We ran r²SCAN on trigonal HfNbGaC (space group No. 164) and found that its resistivity × MFP, worst axis is 26.1 ×10⁻¹⁶ Ω m².

When monoclinic Fe₇Co (space group No. 10) is calculated with r²SCAN, the resistivity × MFP, worst axis is 9.32 ×10⁻¹⁶ Ω m² and the current spin polarisation P is 56 %.

When orthorhombic SrMg₅Ni₂ (space group No. 71) is calculated with r²SCAN, the resistivity × MFP, worst axis is 13.9 ×10⁻¹⁶ Ω m².

When orthorhombic YPtZn₄ (space group No. 63) is calculated with r²SCAN, the resistivity × MFP, worst axis is 18.7 ×10⁻¹⁶ Ω m².